Computed values

rock-salt YTe / r²SCAN+rVV10 / Im ε$_{inter}$ at ħω = 3 eV 1.6 / Im ε$_{inter}$ at ħω = 5 eV 8.9
Au$_{3}$Pd$_{4}$Sb (I4/mmm, no. 139) / r²SCAN / Im ε$_{inter}$ at ħω = 3 eV 9.2 / Im ε$_{inter}$ at ħω = 5 eV 7.1
Y2Zn2Te (P-6m2) / r²SCAN / Im ε$_{inter}$ at ħω = 3 eV 9.4 / Im ε$_{inter}$ at ħω = 5 eV 7.2
SnRuNiMn (F-43m, no. 216) / r²SCAN / Im ε$_{inter}$ at ħω = 0.5 eV 27 / Im ε$_{inter}$ at ħω = 0.75 eV 13 / Im ε$_{inter}$ at ħω = 1 eV 12 / Im ε$_{inter}$ at ħω = 1.25 eV 16 / Im ε$_{inter}$ at ħω = 1.5 eV 19 / Im ε$_{inter}$ at ħω = 2 eV 18